## B-Ta2O5 in C2/c, Mo on Ta's site
r2SCAN with HSE06 band edges results
transition level above valence band (+1/0): 3.04 eV
transition level below conduction band (+1/0): 1.65 eV
transition level above valence band (0/-1): 3.50 eV
transition level below conduction band (0/-1): 1.19 eV
transition level above valence band (-1/-2): 3.66 eV
transition level below conduction band (-1/-2): 1.03 eV

## MnAl0.25Mg0.75Ge in P4/nmm, random alloy
r²SCAN results
mean sizes of spin moments in atomic spheres (Mn): 3.51 μB